According to LAK on r2SCAN geometries, a Ga atom (neighbours O at 1.81, 1.82 and 1.84 Å; nearest metal Ga at 2.75 Å; 2.63 Å from the defect) at an O vacancy (charge +1; the missing O was bonded to 3 Ga; nearest metals Ga at 1.5 Å, Ga at 2.2 Å, Ga at 2.6 Å, Zn at 3.3 Å and Ga at 3.3 Å) in amorphous Ga-Zn oxide (Ga:Zn = 2:1) (remark: a learned potential made the glass; this form is never the stable one in HSE06) has a s contribution to the local spin moment in the PAW sphere of 0.044 electrons, a np↑ − np↓ within the atomic PAW sphere of 0.081 electrons and a nd↑ − nd↓ in the atom's PAW sphere of 0.017 electrons. According to HSE06 on r2SCAN geometries, a Ga atom (neighbours O at 1.84, 1.86, 1.88 and 1.88 Å; nearest metal In at 3.06 Å; 2.42 Å from the defect) at an O vacancy holding two H (charge +1; as two H on metals; the missing O was bonded to 2 In, 1 Ga and 1 Zn; nearest metals Ga at 1.7 Å, Zn at 2.0 Å, In at 2.6 Å, In at 2.9 Å and Ga at 3.1 Å) in low-density non-crystalline InGaZnO4 (mass density 5.53 g/cm³) (remark: a learned potential made the glass; the structure isn't a minimum in HSE06; this form is never the stable one in HSE06) has a s contribution to the local spin moment in the PAW sphere of -0.003 electrons, a np↑ − np↓ within the atomic PAW sphere of -0.005 electrons and a nd↑ − nd↓ in the atom's PAW sphere of 0.000 electrons. At the HSE06 on r2SCAN geometries level, an O atom (neighbours Ga at 1.85 Å (which has 4 O), Ga at 1.85 Å (4 O), In at 2.13 Å (4 O); 2.86 Å from the defect) at an O vacancy (charge +1; the missing O was bonded to 1 In and 2 Ga; nearest metals Ga at 1.8 Å, In at 2.0 Å, Ga at 2.5 Å, Ga at 3.4 Å and Ga at 3.5 Å) in a-In-Ga-O (cation ratio In:Ga = 1:5) (remark: a learned potential made the glass) shows a s contribution to the local spin moment in the PAW sphere of 0.010 electrons and a np↑ − np↓ within the atomic PAW sphere of 0.057 electrons. According to r²SCAN, an O atom (neighbours Ga at 1.90 Å (which has 3 O), Ga at 1.93 Å (4 O), Zn at 2.11 Å (4 O), Ga at 2.21 Å (5 O); 2.8 Å from the defect) at an O vacancy (charge +1; the missing O was bonded to 1 Ga and 3 Zn; nearest metals Zn at 1.4 Å, Ga at 1.6 Å, Ga at 3.2 Å, Zn at 3.2 Å and Ga at 3.6 Å) in a-In–Ga–Zn–O with cation ratio In:Ga:Zn = 1:3:2 (remark: a learned potential made the glass; this form is never the stable one in HSE06) has a s contribution to the local spin moment in the PAW sphere of 0.004 electrons and a np↑ − np↓ within the atomic PAW sphere of 0.048 electrons. According to LAK on r2SCAN geometries, a Ga atom (neighbours O at 1.87, 1.89, 1.91, 1.96 and 2.14 Å; nearest metal Zn at 2.78 Å; 4.55 Å from the defect) at an O vacancy (charge +1; the missing O was bonded to 1 Ga and 3 Zn; nearest metals Ga at 1.9 Å, Zn at 2.5 Å, Zn at 2.6 Å, Zn at 2.7 Å and Ga at 3.6 Å) in a-Ga-Zn-O (cation ratio Ga:Zn = 1:1) (remark: a learned potential made the glass; this form is never the stable one in HSE06) has a s contribution to the local spin moment in the PAW sphere of 0.004 electrons, a np↑ − np↓ within the atomic PAW sphere of 0.004 electrons and a nd↑ − nd↓ in the atom's PAW sphere of 0.002 electrons. At the HSE06 on r2SCAN geometries level, an In atom (neighbours O at 2.04, 2.13, 2.22, 2.25 and 2.34 Å; nearest metal Zn at 3.11 Å; 4.52 Å from the defect) at an O vacancy (charge +1; the missing O was bonded to 2 In and 2 Zn; nearest metals Zn at 1.8 Å, Zn at 1.9 Å, In at 2.0 Å, In at 2.4 Å and Ga at 3.7 Å) in a-In–Ga–Zn–O with cation ratio In:Ga:Zn = 2:1:1 (remark: a learned potential made the glass; it may ionize in a larger cell; this form is never the stable one in HSE06) shows a s contribution to the local spin moment in the PAW sphere of 0.012 electrons, a np↑ − np↓ within the atomic PAW sphere of 0.005 electrons and a nd↑ − nd↓ in the atom's PAW sphere of 0.001 electrons. According to HSE06 on r2SCAN geometries, an O atom (neighbours Zn at 2.00 Å (which has 4 O), Zn at 2.00 Å (4 O), Zn at 2.05 Å (4 O), In at 2.13 Å (3 O); 4.17 Å from the defect) at an O vacancy holding one H (charge 0; as H on metal; the missing O was bonded to 3 Zn; nearest metals Zn at 1.6 Å, Zn at 1.7 Å, Zn at 2.8 Å, Zn at 3.1 Å and In at 3.2 Å) in a-In-Zn-O (cation ratio In:Zn = 1:2) (remark: a learned potential made the glass; this form is never the stable one in HSE06) has a s contribution to the local spin moment in the PAW sphere of 0.005 electrons and a np↑ − np↓ within the atomic PAW sphere of 0.067 electrons. At the r²SCAN level, an H atom (neighbours In at 2.19 Å (which has 5 O); nearest O at 2.55 and 2.68 Å; H at 0.787 Å) at an O vacancy holding two H (charge +1; as H2; the missing O was bonded to 2 In and 2 Zn; nearest metals In at 2.1 Å, Zn at 2.3 Å, In at 2.6 Å, Zn at 3.0 Å and Ga at 3.4 Å) in a-In–Ga–Zn–O with cation ratio In:Ga:Zn = 1:1:2 (remark: a learned potential made the glass; it may ionize in a larger cell; this form is never the stable one in HSE06) shows a s contribution to the local spin moment in the PAW sphere of -0.004 electrons. According to LAK on r2SCAN geometries, a Zn atom (neighbours O at 1.94, 1.94, 2.02 and 2.13 Å; H at 1.73 Å; nearest metal Zn at 2.66 Å; 1.73 Å from the defect) at interstitial H (charge 0; as H on metal; nearest metals Zn at 1.7 Å, In at 2.7 Å, In at 2.7 Å, In at 2.8 Å and In at 3.0 Å) in a-In–Ga–Zn–O with cation ratio In:Ga:Zn = 4:1:1 (remark: a learned potential made the glass; this form is never the stable one in HSE06) has a s contribution to the local spin moment in the PAW sphere of -0.018 electrons, a np↑ − np↓ within the atomic PAW sphere of -0.004 electrons and a nd↑ − nd↓ in the atom's PAW sphere of 0.083 electrons. According to LAK on r2SCAN geometries, an O atom (neighbours Ga at 1.79 Å (which has 3 O), Zn at 1.93 Å (4 O), Zn at 2.04 Å (4 O); 2.87 Å from the defect) at an O vacancy (charge +1; the missing O was bonded to 1 Ga and 2 Zn; nearest metals Ga at 1.8 Å, Zn at 1.9 Å, Zn at 2.0 Å, Zn at 3.2 Å and Ga at 3.2 Å) in a-Ga-Zn-O (cation ratio Ga:Zn = 1:5) (remark: a learned potential made the glass; this form is never the stable one in HSE06) has a s contribution to the local spin moment in the PAW sphere of 0.003 electrons and a np↑ − np↓ within the atomic PAW sphere of 0.067 electrons. According to r²SCAN, an H atom (neighbours Zn at 1.70 Å (which has 4 O), Zn at 2.04 Å (4 O); nearest O at 2.28 and 2.31 Å) with the most spin in its sphere at interstitial H (charge 0; as H on metal; nearest metals Zn at 1.7 Å, Zn at 2.0 Å, In at 2.9 Å, In at 3.0 Å and In at 3.2 Å) in amorphous In-Ga-Zn oxide (In:Ga:Zn = 3:1:1) (remark: a learned potential made the glass; the structure isn't a minimum in HSE06; this form is never the stable one in HSE06) has a s contribution to the local spin moment in the PAW sphere of 0.240 electrons. According to LAK on r2SCAN geometries, a Ga atom (neighbours O at 1.88, 1.91, 1.95, 1.95 and 2.06 Å; nearest metal Ga at 2.87 Å; 3.17 Å from the defect) at interstitial H (charge 0; as unbonded H; nearest metals Ga at 2.6 Å, Ga at 2.9 Å, Ga at 2.9 Å, Ga at 2.9 Å and Ga at 3.0 Å) in amorphous Ga2O3 (remark: a learned potential made the glass; the structure isn't a minimum in HSE06; this form is never the stable one in HSE06) has a s contribution to the local spin moment in the PAW sphere of -0.001 electrons, a np↑ − np↓ within the atomic PAW sphere of -0.001 electrons and a nd↑ − nd↓ in the atom's PAW sphere of 0.000 electrons. At the r²SCAN level, an O atom (neighbours Ga at 1.87 Å (which has 4 O), Ga at 1.92 Å (4 O), Zn at 2.01 Å (4 O); 2.68 Å from the defect) at an O vacancy (charge +1; the missing O was bonded to 1 In, 1 Ga and 2 Zn; nearest metals Ga at 1.8 Å, Zn at 2.2 Å, In at 2.5 Å, Zn at 2.6 Å and Zn at 3.2 Å) in a-In–Ga–Zn–O with cation ratio In:Ga:Zn = 1:1:4 (remark: a learned potential made the glass; this form is never the stable one in HSE06) shows a s contribution to the local spin moment in the PAW sphere of 0.013 electrons and a np↑ − np↓ within the atomic PAW sphere of 0.062 electrons. At the HSE06 on r2SCAN geometries level, a Ga atom (neighbours O at 1.79, 1.84 and 1.91 Å; nearest metal Ga at 2.85 Å; 1.88 Å from the defect) with the most spin in its sphere at an O vacancy (charge +1; the missing O was bonded to 2 Ga; nearest metals Ga at 1.7 Å, Ga at 1.9 Å, Ga at 2.6 Å, In at 3.3 Å and In at 3.6 Å) in a-In-Ga-O (cation ratio In:Ga = 1:2) (remark: a learned potential made the glass; this form is never the stable one in HSE06) shows a s contribution to the local spin moment in the PAW sphere of 0.063 electrons, a np↑ − np↓ within the atomic PAW sphere of 0.098 electrons and a nd↑ − nd↓ in the atom's PAW sphere of 0.012 electrons. At the r²SCAN level, an O atom (neighbours Zn at 1.88 Å (which has 3 O), In at 2.13 Å (5 O), In at 2.26 Å (6 O), In at 2.41 Å (5 O); 2.52 Å from the defect) at an O vacancy (charge +1; the missing O was bonded to 2 In and 2 Zn; nearest metals Zn at 1.8 Å, In at 2.1 Å, Zn at 2.2 Å, In at 2.9 Å and Zn at 3.0 Å) in amorphous In-Zn oxide (In:Zn = 1:3) (remark: a learned potential made the glass; it may ionize in a larger cell; this form is never the stable one in HSE06) shows a s contribution to the local spin moment in the PAW sphere of 0.006 electrons and a np↑ − np↓ within the atomic PAW sphere of 0.047 electrons. According to HSE06 on r2SCAN geometries, an O atom (neighbours Ga at 1.80 Å (which has 3 O), Ga at 1.88 Å (5 O), Zn at 2.05 Å (4 O); 1.83 Å from the defect) at an O vacancy (charge +1; the missing O was bonded to 1 In, 1 Ga and 1 Zn; nearest metals Zn at 2.1 Å, In at 2.4 Å, Ga at 2.4 Å, Ga at 2.6 Å and Zn at 3.2 Å) in a-In–Ga–Zn–O with cation ratio In:Ga:Zn = 3:2:1 (remark: a learned potential made the glass; this form is never the stable one in HSE06) has a s contribution to the local spin moment in the PAW sphere of 0.005 electrons and a np↑ − np↓ within the atomic PAW sphere of 0.060 electrons. According to r²SCAN, an O atom (neighbours Zn at 1.98 Å (which has 5 O), Zn at 2.07 Å (4 O), Zn at 2.09 Å (5 O), In at 2.20 Å (5 O); 2.34 Å from the defect) with the most spin in its sphere at an O vacancy holding two H (charge +1; as two H on metals; the missing O was bonded to 3 In; nearest metals In at 2.1 Å, In at 2.1 Å, In at 2.2 Å, Zn at 3.3 Å and Zn at 3.4 Å) in a-In-Zn-O (cation ratio In:Zn = 5:1) (remark: a learned potential made the glass; the structure isn't a minimum in HSE06; this form is never the stable one in HSE06) has a s contribution to the local spin moment in the PAW sphere of 0.006 electrons and a np↑ − np↓ within the atomic PAW sphere of 0.213 electrons. At the HSE06 on r2SCAN geometries level, an O atom (neighbours Ga at 1.96 Å (which has 3 O), Zn at 1.97 Å (4 O), Ga at 2.03 Å (5 O), In at 2.19 Å (5 O); 2.45 Å from the defect) at an O vacancy (charge +1; the missing O was bonded to 1 In and 2 Ga; nearest metals Ga at 1.8 Å, In at 2.3 Å, Ga at 2.6 Å, Ga at 3.4 Å and Ga at 3.8 Å) in a-In–Ga–Zn–O with cation ratio In:Ga:Zn = 2:3:1 (remark: a learned potential made the glass; this form is never the stable one in HSE06) shows a s contribution to the local spin moment in the PAW sphere of 0.018 electrons and a np↑ − np↓ within the atomic PAW sphere of 0.061 electrons. According to HSE06 on r2SCAN geometries, a Zn atom (neighbours O at 1.89, 1.92, 2.02 and 2.16 Å; nearest metal Zn at 2.66 Å; 2.46 Å from the defect) at an O vacancy (charge +1; the missing O was bonded to 1 In and 2 Zn; nearest metals In at 1.4 Å, Zn at 2.5 Å, Zn at 2.8 Å, In at 3.0 Å and Zn at 3.2 Å) in amorphous In-Ga-Zn oxide (In:Ga:Zn = 2:1:3) (remark: a learned potential made the glass; this form is never the stable one in HSE06) has a s contribution to the local spin moment in the PAW sphere of -0.001 electrons, a np↑ − np↓ within the atomic PAW sphere of 0.000 electrons and a nd↑ − nd↓ in the atom's PAW sphere of 0.005 electrons. According to HSE06 on r2SCAN geometries, an O atom (neighbours Ga at 1.82 Å (which has 3 O), Ga at 1.99 Å (5 O), In at 2.18 Å (5 O); 5.64 Å from the defect) at an O vacancy holding one H (charge 0; as H on metal; the missing O was bonded to 1 In, 1 Ga and 2 Zn; nearest metals Zn at 1.7 Å, Zn at 1.9 Å, Ga at 2.2 Å, In at 2.4 Å and Ga at 3.5 Å) in a-In–Ga–Zn–O with cation ratio In:Ga:Zn = 1:4:1 (remark: a learned potential made the glass; this form is never the stable one in HSE06) has a s contribution to the local spin moment in the PAW sphere of 0.006 electrons and a np↑ − np↓ within the atomic PAW sphere of 0.083 electrons. At the LAK on r2SCAN geometries level, an O atom (neighbours Zn at 1.94 Å (which has 4 O), Zn at 2.07 Å (5 O), Zn at 2.15 Å (5 O), In at 2.19 Å (5 O); 2.54 Å from the defect) at interstitial H (charge 0; as H on metal; nearest metals Zn at 1.8 Å, Zn at 1.8 Å, Zn at 1.8 Å, In at 2.9 Å and Zn at 3.3 Å) in a-In–Ga–Zn–O with cation ratio In:Ga:Zn = 5:1:6 (remark: a learned potential made the glass; the structure isn't a minimum in HSE06; this form is never the stable one in HSE06) shows a s contribution to the local spin moment in the PAW sphere of 0.004 electrons and a np↑ − np↓ within the atomic PAW sphere of 0.118 electrons. According to r²SCAN, an In atom (neighbours O at 2.08, 2.12, 2.23, 2.26, 2.27 and 2.31 Å; nearest metal In at 3.21 Å; 5.44 Å from the defect) at an O vacancy (charge +1; the missing O was bonded to 3 In and 1 Ga; nearest metals In at 2.1 Å, In at 2.1 Å, Ga at 2.4 Å, In at 2.6 Å and In at 3.6 Å) in a-In-Ga-O (cation ratio In:Ga = 3:1) (remark: a learned potential made the glass; it may ionize in a larger cell; this form is never the stable one in HSE06) has a s contribution to the local spin moment in the PAW sphere of 0.003 electrons, a np↑ − np↓ within the atomic PAW sphere of 0.001 electrons and a nd↑ − nd↓ in the atom's PAW sphere of 0.000 electrons. At the HSE06 on r2SCAN geometries level, an In atom (neighbours O at 2.15, 2.16, 2.18, 2.19 and 2.24 Å; nearest metal Zn at 3.00 Å; 3.81 Å from the defect) at an O vacancy (charge +1; the missing O was bonded to 3 In and 1 Zn; nearest metals In at 1.8 Å, In at 2.2 Å, Zn at 2.2 Å, In at 2.8 Å and In at 3.6 Å) in a-In-Zn-O (cation ratio In:Zn = 2:1) (remark: a learned potential made the glass; it may ionize in a larger cell; this form is never the stable one in HSE06) shows a s contribution to the local spin moment in the PAW sphere of 0.003 electrons, a np↑ − np↓ within the atomic PAW sphere of 0.000 electrons and a nd↑ − nd↓ in the atom's PAW sphere of 0.000 electrons. According to LAK on r2SCAN geometries, an H atom (neighbours Ga at 1.77 Å (which has 3 O), Zn at 1.86 Å (3 O), Zn at 2.02 Å (3 O); nearest O at 2.70 and 2.73 Å) at an O vacancy holding one H (charge 0; as H on metal; the missing O was bonded to 1 Ga and 3 Zn; nearest metals Ga at 1.8 Å, Zn at 1.9 Å, Zn at 2.2 Å, Zn at 2.7 Å and Zn at 3.3 Å) in amorphous In-Ga-Zn oxide (In:Ga:Zn = 1:3:6) (remark: a learned potential made the glass; this form is never the stable one in HSE06) has a s contribution to the local spin moment in the PAW sphere of 0.001 electrons.